Calculated properties

PtCd2 [Fm-3m, no. 225] was studied in PBE, where its c44 equals 14.90 GPa, its Poisson's ratio (Voigt–Reuss–Hill average) equals 0.413, its polycrystalline longitudinal sound velocity equals 3.123 km s⁻¹, its polycrystalline transverse sound velocity equals 1.200 km s⁻¹ and its elastic-constant Debye temperature T_D equals 143.5 K.
Within PET-OMAD-S (machine-learned potential), antifluorite K2O [Fm-3m] (+1.6% uniaxial strain along [111], other dimensions held) (remark: without LO-TO splitting) is found to have a highest Γ-point phonon frequency of 190 1/cm.